Simulation summary

Within DFT (r2SCAN), Sc6Ga2N [No. 225] is found to have a 633 nm reflectivity contrast between light polarizations of 0 points, an imaginary part of the interband dielectric function averaged over 800–2500 nm of 24.5, a spectrally averaged (700–1350 nm) volume-normalised absorption of a small nanosphere in water of 5.1 μm² per μm³ and a spectrally averaged (400–700 nm) volume-normalised absorption of a small nanosphere in water of 18.2 μm² per μm³.

Sr2Sb2O7 weberite was studied in r²SCAN+U, where its atomic volume equals 13.6 Å^3/atom.

Ga2TeS2 [No. 9] was studied in hybrid DFT (HSE06), where its calculated band gap equals 1.50 eV.

Within DFT (r2SCAN), Ti5C4N [R-3m] is found to have a heat of formation of -1.19 eV/atom.